Calculated properties

Formula  Symmetry  Functional  Result
YIrPO  P4/nmm  HSE  calculated SOC-corrected band gap 0.00 eV
TaWMoMn  F-43m  r²SCAN  average atomic basin volume of tantalum from Bader analysis 14.1 Å3; average atomic basin volume of tungsten from Bader analysis 17.0 Å3; average atomic basin volume of molybdenum from Bader analysis 15.9 Å3; average atomic basin volume of manganese from Bader analysis 12.8 Å3
Cu6GaAl  Pmm2  r²SCAN  optical reflectivity R at 450 nm 33 %; optical reflectivity R at 550 nm 68 %; optical reflectivity R at 633 nm 85 %; optical reflectivity R at 650 nm 86 %
RhPdPtSb  P4/nmm  r²SCAN  average atomic basin volume of rhodium from Bader analysis 15.5 Å3; average atomic basin volume of palladium from Bader analysis 14.8 Å3; average atomic basin volume of platinum from Bader analysis 17.5 Å3; average atomic basin volume of antimony from Bader analysis 16.0 Å3
Ni4AuIn  F-43m  r²SCAN  average atomic basin volume of nickel from Bader analysis 11.4 Å3; average atomic basin volume of gold from Bader analysis 18.5 Å3; average atomic basin volume of indium from Bader analysis 14.5 Å3
Sr3TiTaO7  Imm2  r2SCAN+U  ρλ product along the least favorable axis 845 ×10⁻¹⁶ Ω m²; degree of spin polarization of the current 35 %
NaTlPuCl6  P-31c  r2SCAN+U  net magnetic moment μ 0.44 μB per atom
CsPHSe3  C2/m  r2SCAN+rVV10  effective mass of electrons 0.46 m0